First-principles data

the yttrium scandium indium nitride YSc3InN5 in R3m was studied in r2SCAN, where its CBM effective mass equals 0.40 m_e. the bismuth samarium copper oxide BiSmCuO4 in I4mm ([100] axis strained uniaxially by +2.4%) was studied in PBEsol, where its density of states within about 0.2 eV of the Fermi energy equals 0.886 states/eV per atom, its spin polarization near the Fermi level equals 89.03 % and its maximum site-projected spin moment equals 5.035 Bohr magnetons.